* Zr7C3N4 (space group C2/m, #12), S on the N site (site 1 of 2), 1 in 12: SOGGA density of states within about 0.4 eV of the Fermi level 0.269 states/eV per atom
* Al4Cu2NiIr (space group Cmm2, #35), Ag on the Ir site, 1 in 4: HSE06 density of states within about 0.4 eV of the Fermi level 0.223 states/eV per atom
* Zn2AuPd8 (space group Immm, #71), Al on the Zn site, 1 in 6: r²SCAN density of states within about 0.4 eV of the Fermi level 0.828 states/eV per atom
* Ti8C4O3 (space group C2/m, #12), neutral C self-interstitial, 30-atom cell: HISS density of states within about 0.4 eV of the Fermi level 0.260 states/eV per atom
* AlFeCo2 (space group Fm-3m, #225), Ag on the Co site, 1 in 16: HSE06 density of states within about 0.4 eV of the Fermi level 0.195 states/eV per atom, spin polarisation near the Fermi level 39.51 %, net spin moment of the cell 42 μB, largest spin moment on one atom 3.215 μB
* TiCu2F8 (space group P-3m1): PBEsol density of states within about 0.4 eV of the Fermi level 0.791 states/eV per atom, spin polarisation near the Fermi level -19.65 %, largest spin moment on one atom 0.189 μB
* Zr3Fe4In (space group C2/m): HSE06 density of states within about 0.4 eV of the Fermi level 0.382 states/eV per atom
* Hf3CuZn8 (space group Cm): r2SCAN+D3(BJ)-ATM density of states within about 0.4 eV of the Fermi level 0.567 states/eV per atom